Computed values

rev-vdW-DF2 run on GeBi2Se2Te2 (R3m) finished: calculated band gap = 0.23 eV
DFT (r2SCAN) run on ordered Sn0.5Si2.5C (P-42m) finished: volume = 15.4 Å³/atom
DFT (PBEsol) run on SrSiN2 (Cmce) finished: formation energy = -1.33 eV/atom
DFT (PBEsol) run on In2Hf2O7 (C2/m) finished: mean distance from Hf to its 5 nearest neighbours = 2.026 Å